DFT results

With DFT-HSE06, we obtain for Bi at the Mg position (BiMg) in rutile MgF2 a distance from the Bi atom to its nearest neighbour, F (charge -3) of 2.34 Å and a displacement of the Bi atom from the lattice site (charge -3) of 1.00 Å.

With DFT-r2SCAN, we obtain for BaF2 in Fm-3m (CaF2 prototype, tensile axis ∥ [111], all other σij = 0) a transverse strain (along [1-10], at 1% tensile strain) of -0.3 %, a transverse strain (along [1-10], at 2.5% tensile strain) of -0.8 %, a transverse strain (along [1-10], at 5% tensile strain) of -1.4 %, a transverse strain (along [1-10], at 7.5% tensile strain) of -2.0 %, a transverse strain (along [1-10], at 10% tensile strain) of -2.6 % and a transverse strain (along [1-10], at 12.5% tensile strain) of -3.0 %.